DFT results

non-crystalline HfO$_{2}$ with 6.7 surface OH groups per square nanometer, reaction Hf(NMe2)4 → HfC8H24N4(H)* (in which the surface's O-H bond parts, with what it took from the surface in brackets; Hf(NMe2)4 = tetrakis(dimethylamido)hafnium) at a full inhibitor layer of isopropanol (bound by iPrOH + OH* → C3H7O* + H2O; 5.0 per nm²), less one molecule per cell,, 1.19 nm² supercell, gas pressure 10 Pa; transition-state theory on HSE06-D3(BJ)//r2SCAN+rVV10 (remark: not checked against measurements; one patch of a glass that a learned potential made; with estimated vibrations); Arrhenius activation energy of the reaction from the adsorbed state (250 °C): 1.09 eV; log10 of the rate constant of the reaction from the adsorbed state in s⁻¹ (250 °C): -0.6; log10 of the forward rate per site in s⁻¹, ignoring the reverse reaction (250 °C): -11.7